Simulation summary

hexagonal GaN, calcium replacing gallium, 0 charge state, S = 1/2, symmetry close to Cs; DD-PBE0 on HSE06 geometries; total calcium spin population: 0.04 electrons; total gallium spin population: -0.02 electrons; total nitrogen spin population: 0.98 electrons